Computed values

compound & system & method & remark & result \\
\hline
amorphous HfO2 with 6.7 OH per nm² & reaction O-H* + HfCpCl3 → O-Hf(C5H5)Cl2* + HCl (HfCpCl3 = trichloro(cyclopentadienyl)hafnium) at a full inhibitor layer of aniline (bound by aniline + OH* → C6H6N* + H2O; 4.2 per nm²), less one molecule per cell,, 1.19 nm² cell, gas at 10 Pa & transition-state theory on r2SCAN+rVV10 & not checked against measurements; from a constrained structure, not a true saddle; one patch of a glass that a learned potential made; other bonds change too; the true top may be higher; with estimated vibrations & log10 of the net turnover frequency in s⁻¹ at 150 °C, neglecting competing reactions -6.7; log10 of the net turnover frequency in s⁻¹ at 250 °C, neglecting competing reactions -5.9; log10 of the net turnover frequency in s⁻¹ at 350 °C, neglecting competing reactions -5.4 \\
bare W(110) surface & reaction [C2H6N]* + Hf(MeCp)2Me2 → Me* + [C2H6N]Hf(MeCp)2Me (Hf(MeCp)2Me2 = dimethylbis(methylcyclopentadienyl)hafnium) at a full inhibitor layer of bis(dimethylamino)dimethylsilane (bound by SiMe2(NMe2)2 → SiC4H12N* + C2H6N*; 1.3 per nm²), 1.48 nm² cell, gas at 10 Pa & transition-state theory on optB88-vdW//r2SCAN+rVV10 & not checked against measurements; from a constrained structure, not a true saddle; the separated products may be too high; with estimated vibrations & log10 of the net turnover frequency in s⁻¹ at 150 °C, neglecting competing reactions -27.3; log10 of the net turnover frequency in s⁻¹ at 250 °C, neglecting competing reactions -22.7; log10 of the net turnover frequency in s⁻¹ at 350 °C, neglecting competing reactions -19.6 \\
clean TiN(100) & reaction [C6H6N]* + GaMe3 → Me* + [C6H6N]GaMe2 (GaMe3 = trimethylgallium) at a full inhibitor layer of aniline (bound by aniline → C6H6N* + ½ H2; 4.5 per nm²), 1.78 nm² cell, gas at 10 Pa & transition-state theory on optB88-vdW//r2SCAN+rVV10 & not checked against measurements; a higher saddle may lie on the way; from a constrained structure, not a true saddle; with estimated vibrations & log10 of the net turnover frequency in s⁻¹ at 150 °C, neglecting competing reactions -26.0; log10 of the net turnover frequency in s⁻¹ at 250 °C, neglecting competing reactions -21.4; log10 of the net turnover frequency in s⁻¹ at 350 °C, neglecting competing reactions -18.3 \\
hydroxylated wurtzite ZnO(0001), with 5.6 bridging OH per nm² & reaction O-H* + RuCp2 → O-Ru(C5H5)* + CpH (RuCp2 = bis(cyclopentadienyl)ruthenium), 1.08 nm² cell, gas at 10 Pa & transition-state theory on r2SCAN+rVV10 & this method missed its lab check on sticking probabilities; the polar slab has an unscreened field & log10 of the net turnover frequency in s⁻¹ at 150 °C, neglecting competing reactions -12.6; log10 of the net turnover frequency in s⁻¹ at 250 °C, neglecting competing reactions -9.8; log10 of the net turnover frequency in s⁻¹ at 350 °C, neglecting competing reactions -8.2; log10 of the net turnover frequency in s⁻¹ at 450 °C, neglecting competing reactions -7.1 \\
bare Ru(0001) surface & reaction Ru(tmm)(CO)3 → C7H5O3Ru* + H* (by C-H scission; Ru(tmm)(CO)3 = tricarbonyl(trimethylenemethane)ruthenium) at a full inhibitor layer of 1,3-diisopropylimidazol-2-ylidene (bound by IiPr → C9H15N2* + ½ H2; 1.9 per nm²), 1.57 nm² cell, gas at 10 Pa & transition-state theory on optB88-vdW//r2SCAN+rVV10 & not checked against measurements; assumes that the H is carried off; the inhibitors move aside, over an unknown barrier; with estimated vibrations & log10 of the net turnover frequency in s⁻¹ at 150 °C, neglecting competing reactions -10.1; log10 of the net turnover frequency in s⁻¹ at 250 °C, neglecting competing reactions -8.4; log10 of the net turnover frequency in s⁻¹ at 350 °C, neglecting competing reactions -7.2 \\
bare Cu(111) surface & reaction HfCl4 → HfCl3* + Cl* at a full inhibitor layer of butanoic acid (bound by nPrCOOH → C4H7O2* + ½ H2; 6.1 per nm²), less one molecule per cell,, 1.48 nm² cell, gas at 10 Pa & transition-state theory on rev-vdW-DF2//r2SCAN+rVV10 & not checked against measurements; from a constrained structure, not a true saddle; the inhibitors move aside, over an unknown barrier; the top may be a constrained point on the way into the layer; with estimated vibrations & log10 of the net turnover frequency in s⁻¹ at 150 °C, neglecting competing reactions -9.5; log10 of the net turnover frequency in s⁻¹ at 250 °C, neglecting competing reactions -7.8; log10 of the net turnover frequency in s⁻¹ at 350 °C, neglecting competing reactions -6.6 \\
α-cristobalite SiO2(101) with 4.9 NH2 per nm² & reaction N-H* + Hf(NEtMe)4 → N-Hf(NEtMe)3* + HNEtMe (Hf(NEtMe)4 = tetrakis(ethylmethylamido)hafnium), 1.63 nm² cell, gas at 10 Pa & transition-state theory on rev-vdW-DF2//r2SCAN+rVV10 & this method missed its lab check on sticking probabilities; the slab has a lower form; the surface is metastable, as it has a lower form & log10 of the net turnover frequency in s⁻¹ at 150 °C, neglecting competing reactions -1.5; log10 of the net turnover frequency in s⁻¹ at 250 °C, neglecting competing reactions -2.3; log10 of the net turnover frequency in s⁻¹ at 350 °C, neglecting competing reactions -2.8; log10 of the net turnover frequency in s⁻¹ at 450 °C, neglecting competing reactions -3.1 \\
clean C54-TiSi$_2$(001) & reaction [C4H9O3P]H* + Hf(NMe2)4 → [C4H9O3P]Hf(NMe2)3* + HNMe2 (Hf(NMe2)4 = tetrakis(dimethylamido)hafnium) at a full inhibitor layer of butylphosphonic acid (bound by BuPO3H2 → PC4H10O3* + H*; 3.8 per nm²), less one molecule per cell,, 1.57 nm² cell, gas at 10 Pa & transition-state theory on r2SCAN+rVV10 & not checked against measurements; a chelated product may be lower; from a constrained structure, not a true saddle; the slab has a lower form; the true top may be higher; with estimated vibrations & log10 of the net turnover frequency in s⁻¹ at 150 °C, neglecting competing reactions 0.3; log10 of the net turnover frequency in s⁻¹ at 250 °C, neglecting competing reactions -1.1; log10 of the net turnover frequency in s⁻¹ at 350 °C, neglecting competing reactions -2.1 \\
OH-terminated a-WO$_3$ (4.1 OH/nm²) as a model for tungsten native oxide & reaction C5H13O3Si* + H* → C5H14O3Si at a full inhibitor layer of trimethoxy(propyl)silane (bound by Si(nPr)(OMe)3 + H* → SiC5H13O2* + CH4O; 2.0 per nm²), 1.46 nm² cell & transition-state theory on r2SCAN+rVV10 & this method missed its lab check on layers' densities and losses; one patch of a glass that a learned potential made; other bonds change too; the reference surface relaxed to a lower form & log10 of the net turnover frequency in s⁻¹ at 150 °C, neglecting competing reactions -9.8; log10 of the net turnover frequency in s⁻¹ at 250 °C, neglecting competing reactions -5.5; log10 of the net turnover frequency in s⁻¹ at 350 °C, neglecting competing reactions -2.6; log10 of the net turnover frequency in s⁻¹ at 450 °C, neglecting competing reactions -0.4 \\
bare Co(0001) surface & reaction MoCl5 → MoCl4* + Cl* at a full inhibitor layer of butanal (bound by butanal → C4H7O* + ½ H2; 6.1 per nm²), 1.47 nm² cell, gas at 10 Pa & transition-state theory on rev-vdW-DF2//r2SCAN+rVV10 & not checked against measurements; a product has no bond to the surface, and might desorb; an unconfirmed saddle; the adsorbed precursor is ionized, so this holds only at about one per cell; the inhibitors move aside, over an unknown barrier; the product can fall back, so it assumes a further step that takes 1 s; with estimated vibrations & log10 of the net turnover frequency in s⁻¹ at 250 °C, neglecting competing reactions -16.4; log10 of the net turnover frequency in s⁻¹ at 400 °C, neglecting competing reactions -13.0; log10 of the net turnover frequency in s⁻¹ at 550 °C, neglecting competing reactions -10.9 \\
bare Mo(110) & reaction InCp → C5H4In* + H* (by C-H scission; InCp = (cyclopentadienyl)indium) at a full inhibitor layer of aniline (bound by aniline → C6H6N* + ½ H2; 2.6 per nm²), 1.54 nm² cell, gas at 10 Pa & transition-state theory on optB88-vdW//r2SCAN+rVV10 & not checked against measurements; an unconfirmed saddle; assumes that the H is carried off; the inhibitors move aside, over an unknown barrier; with estimated vibrations & log10 of the net turnover frequency in s⁻¹ at 150 °C, neglecting competing reactions -13.7; log10 of the net turnover frequency in s⁻¹ at 250 °C, neglecting competing reactions -11.1; log10 of the net turnover frequency in s⁻¹ at 350 °C, neglecting competing reactions -9.3 \\
pristine cubic TaN(100), distorted & reaction Mo(cht)(CO)3 → C10H7MoO3* + H* (by C-H scission, on the surface's metal atoms; Mo(cht)(CO)3 = tricarbonyl(cycloheptatriene)molybdenum), 1.54 nm² cell, gas at 10 Pa & transition-state theory on rev-vdW-DF2//r2SCAN+rVV10 & this method missed its lab check on sticking probabilities; a structure isn't fully relaxed; assumes that the H is carried off; its electronic state is in doubt; the adsorbed molecule has a nearly broken bond; the ideal slab's distortion is peculiar to this cell & log10 of the net turnover frequency in s⁻¹ at 150 °C, neglecting competing reactions 3.1; log10 of the net turnover frequency in s⁻¹ at 250 °C, neglecting competing reactions 4.1; log10 of the net turnover frequency in s⁻¹ at 350 °C, neglecting competing reactions 4.1; log10 of the net turnover frequency in s⁻¹ at 450 °C, neglecting competing reactions 4.1 \\
a-Al$_2$O$_3$ with a surface OH coverage of 7.2 per nm² & reaction O-H* + WOCl4 → O-WOCl3* + HCl at a full inhibitor layer of aniline (bound by aniline + OH* → C6H6N* + H2O; 4.5 per nm²), 1.11 nm² cell, gas at 10 Pa & transition-state theory on rev-vdW-DF2//r2SCAN+rVV10 & not checked against measurements; from a constrained structure, not a true saddle; its electronic state is in doubt; one patch of a glass that a learned potential made; the final products' energy is unknown; the slab has a lower form; with estimated vibrations & log10 of the net turnover frequency in s⁻¹ at 250 °C, neglecting competing reactions -37.7; log10 of the net turnover frequency in s⁻¹ at 400 °C, neglecting competing reactions -29.4; log10 of the net turnover frequency in s⁻¹ at 550 °C, neglecting competing reactions -24.2 \\
amorphous Si$_3$N$_4$ with surface densities of 4.3 NH$_2$ and 4.3 NH per nm² & reaction N-H* + Hf(NMe2)4 → N-Hf(NMe2)3* + HNMe2 (Hf(NMe2)4 = tetrakis(dimethylamido)hafnium) at a full inhibitor layer of (3-aminopropyl)triethoxysilane (bound by APTES → SiC9H22NO3* + H*; 1.7 per nm²), 1.16 nm² cell, gas at 10 Pa & transition-state theory on ωB97M-V//r2SCAN+rVV10 & not checked against measurements; an unconfirmed saddle; its edge-sharing tetrahedra may be unusually reactive; one patch of a glass that a learned potential made; the reference layer relaxed to a lower form; the separated products may be too high; the slab has a lower form; with estimated vibrations & log10 of the net turnover frequency in s⁻¹ at 150 °C, neglecting competing reactions -6.1; log10 of the net turnover frequency in s⁻¹ at 250 °C, neglecting competing reactions -6.4; log10 of the net turnover frequency in s⁻¹ at 350 °C, neglecting competing reactions -6.6 \\